Computed values

Within WC, tetragonal VZnAlGa (I4̄m2, No. 119) (1/1 superlattice) is found to have a density of states within about 0.4 eV of the Fermi level of 0.600 states/eV per atom.
Within DFT-HSE06, tetragonal RhAuCd₂In₂ (P4mm, No. 99) (3/3 superlattice) is found to have a density of states within about 0.4 eV of the Fermi level of 0.374 states/eV per atom.